A complex of substitutional magnesium on the boron site and a vacant nitrogen site in c-BN (charge -1, spin 1/2, about Cs symmetry, nucleus: B with 3 N at 1.54 to 1.55 Å, with the most spin) was studied in PBEsol on HSE06 geometries, where its isotropic hyperfine parameter a for ¹¹B equals 210 MHz, its dipolar hyperfine coupling T of ¹¹B (A∥ = a_iso + 2T) equals 36.1 MHz, its CQ(¹¹B) equals -0.97 MHz and its N↑ − N↓ in the atom's Voronoi cell equals 0.482 electrons.